Calculated properties

At the r2SCAN+rVV10 level, one H2O molecule in a-Na2Si2O5 (at one cell's bottleneck, in a ring of 1 Na, 5 Si and 6 O atoms, centred 2.21 Å from the nearest atom of the undisturbed glass, closest contact H to O 1.58 Å) (remark: a learned potential made the glass; for the intact gas, which may also react with the glass; a lower path may be missing) shows a hop length d over the migration barrier of 3.2 Å, a max net atomic shift over the hop (glass atoms only) of 1.4 Å, an activation energy for that single hop out of the shallower well (coarser computational settings) of 0.62 eV and a saddle-point energy of that single hop relative to its lower-energy endpoint (lower-precision settings) of 0.82 eV.
According to r2SCAN+rVV10, one NO molecule in amorphous SiO2 of low density (at one cell's bottleneck, in a ring of 9 Si and 9 O atoms, centred 2.59 Å from the nearest atom of the undisturbed glass, closest contact O to O 2.72 Å) (remark: the glass is a bond-switching model; the search can miss sites where the gas takes an electron or reacts) has a hop length d over the migration barrier of 3.3 Å, a max net atomic shift over the hop (glass atoms only) of 0.0 Å, an activation energy for that single hop out of the shallower well (coarser computational settings) of 0.13 eV and a saddle-point energy of that single hop relative to its lower-energy endpoint (lower-precision settings) of 0.13 eV.
According to r2SCAN+rVV10, one H2O molecule in a-Y2Si2O7 (at one cell's bottleneck, in a ring of 4 Y, 3 Si and 7 O atoms, centred 1.3 Å from the nearest atom of the undisturbed glass, closest contact H to O 1.39 Å) (remark: a learned potential made the glass; bonds of the glass change; for the intact gas, which may also react with the glass; one of the path's saddles is unconfirmed, so the barrier may be too low; a lower path may be missing; the top is approximate, as no saddle converged) has a hop length d over the migration barrier of 1.9 Å, a max net atomic shift over the hop (glass atoms only) of 1.0 Å, an activation energy for that single hop out of the shallower well (coarser computational settings) of 0.07 eV and a saddle-point energy of that single hop relative to its lower-energy endpoint (lower-precision settings) of 0.35 eV.
At the r2SCAN+rVV10 level, one triplet O2 molecule in amorphous SiOCN with 11 at.% H (Si40O40N18C10H14 model) (at one cell's bottleneck, in a ring of 12 Si, 5 C, 4 N and 3 O atoms, centred 1.34 Å from the nearest atom of the undisturbed glass, closest contact O to H 2.14 Å) (remark: the glass is a bond-switching model; the search can miss sites where the gas takes an electron or reacts; the barrier is only a lower bound for its path) shows a hop length d over the migration barrier of 2.6 Å, a max net atomic shift over the hop (glass atoms only) of 1.1 Å, an activation energy for that single hop out of the shallower well (coarser computational settings) of 0.00 eV and a saddle-point energy of that single hop relative to its lower-energy endpoint (lower-precision settings) of 0.60 eV.
According to r2SCAN+rVV10, one Ar atom in a-MgSiO3 (at one cell's bottleneck, in a ring of 5 Mg, 2 Si and 7 O atoms, centred 1.27 Å from the nearest atom of the undisturbed glass, closest contact Ar to O 2.48 Å) (remark: a learned potential made the glass; bonds of the glass change) has a hop length d over the migration barrier of 6.6 Å, a max net atomic shift over the hop (glass atoms only) of 0.8 Å, an activation energy for that single hop out of the shallower well (coarser computational settings) of 1.57 eV and a saddle-point energy of that single hop relative to its lower-energy endpoint (lower-precision settings) of 2.41 eV.
According to r2SCAN+rVV10, one triplet O2 molecule in amorphous Sc2O3 (at one cell's bottleneck, in a ring of 4 Sc and 4 O atoms, centred 1.84 Å from the nearest atom of the undisturbed glass, closest contact O to O 2.08 Å) (remark: a learned potential made the glass; bonds of the glass change; the search can miss sites where the gas takes an electron or reacts; for the intact gas, which may also react with the glass; the gas is partly an ion, which semilocal DFT favours; some of the gas's spin passes to the glass; a lower path may be missing) has a hop length d over the migration barrier of 2.9 Å, a max net atomic shift over the hop (glass atoms only) of 0.7 Å, an activation energy for that single hop out of the shallower well (coarser computational settings) of 0.11 eV and a saddle-point energy of that single hop relative to its lower-energy endpoint (lower-precision settings) of 2.14 eV.
According to r2SCAN+rVV10, one Kr atom in amorphous Al3O3N (at one cell's bottleneck, in a ring of 5 Al, 3 N and 2 O atoms, centred 1.85 Å from the nearest atom of the undisturbed glass, closest contact Kr to Al 2.33 Å) (remark: a learned potential made the glass; bonds of the glass change; a lower path may be missing) has a hop length d over the migration barrier of 3.7 Å, a max net atomic shift over the hop (glass atoms only) of 1.1 Å, an activation energy for that single hop out of the shallower well (coarser computational settings) of 0.72 eV and a saddle-point energy of that single hop relative to its lower-energy endpoint (lower-precision settings) of 3.32 eV.
At the r2SCAN+rVV10 level, one H2 molecule in a-HfAl2O5 (in the limiting constriction of one cell, whose centre lies 1.61 Å from the nearest atom of the undistorted network, shortest contact 1.74 Å for H···O) (remark: a learned potential made the glass; bonds of the glass change; for the intact gas, which may also react with the glass; one of the path's saddles is unconfirmed, so the barrier may be too low) shows a hop length d over the migration barrier of 0.8 Å, a max net atomic shift over the hop (glass atoms only) of 1.3 Å, an activation energy for that single hop out of the shallower well (coarser computational settings) of 0.11 eV and a saddle-point energy of that single hop relative to its lower-energy endpoint (lower-precision settings) of 0.90 eV.